Computed values

At the r²SCAN+rVV10 level, AgCuZnSnTe4 in I-4 (remark: without scattering by electrons) shows a κ_lat along the a axis at 300 K from the phonon Boltzmann equation in r2SCAN of 3.53 W/(m·K), a phonon thermal conductivity along b at 300 K from r²SCAN Boltzmann transport calculations of 3.53 W/(m·K), a c-axis lattice thermal conductivity at 300 K from the Boltzmann transport equation with r2SCAN of 2.94 W/(m·K), a mean κ_lat at 300 K with no phonon–isotope scattering (r2SCAN phonon BTE) of 3.37 W/(m·K) and a r2SCAN-BTE phonon thermal conductivity at 300 K, maximised over all directions of 3.53 W/(m·K). At the r²SCAN+rVV10 level, CuPt2Se4 in P2/m (remark: without scattering by electrons) shows a κ_lat along the a axis at 300 K from the phonon Boltzmann equation in r2SCAN of 8.43 W/(m·K), a phonon thermal conductivity along b at 300 K from r²SCAN Boltzmann transport calculations of 8.94 W/(m·K), a c-axis lattice thermal conductivity at 300 K from the Boltzmann transport equation with r2SCAN of 6.75 W/(m·K), a mean κ_lat at 300 K with no phonon–isotope scattering (r2SCAN phonon BTE) of 8.31 W/(m·K) and a r2SCAN-BTE phonon thermal conductivity at 300 K, maximised over all directions of 8.99 W/(m·K). According to r²SCAN+rVV10, LiCaAs in Pnma, #62 has a κ_lat along the a axis at 300 K from the phonon Boltzmann equation in r2SCAN of 6.06 W/(m·K), a phonon thermal conductivity along b at 300 K from r²SCAN Boltzmann transport calculations of 6.70 W/(m·K), a c-axis lattice thermal conductivity at 300 K from the Boltzmann transport equation with r2SCAN of 4.38 W/(m·K), a mean free path above which phonons carry half of the heat at 300 K (Boltzmann transport, r²SCAN) of 25.9 nm, a mean κ_lat at 300 K with no phonon–isotope scattering (r2SCAN phonon BTE) of 5.78 W/(m·K) and a 4ph scattering rate Γ_4ph normalised by the total rate for heat-carrying modes at 300 K (BTE with r2SCAN force constants) of 10.1 %. According to r²SCAN, AlSb in F-43m has a κ_lat along the a axis at 300 K from the phonon Boltzmann equation in r2SCAN of 61.35 W/(m·K), a phonon thermal conductivity along b at 300 K from r²SCAN Boltzmann transport calculations of 61.35 W/(m·K), a c-axis lattice thermal conductivity at 300 K from the Boltzmann transport equation with r2SCAN of 61.35 W/(m·K), a mean free path above which phonons carry half of the heat at 300 K (Boltzmann transport, r²SCAN) of 342.5 nm, a mean κ_lat at 300 K with no phonon–isotope scattering (r2SCAN phonon BTE) of 64.85 W/(m·K) and a 4ph scattering rate Γ_4ph normalised by the total rate for heat-carrying modes at 300 K (BTE with r2SCAN force constants) of 23.6 %. As measured, it has a thermal conductivity of 0.57 W/(cm K) (cubic, 300 K) and a thermal conductivity of 0.56 W/(cm K).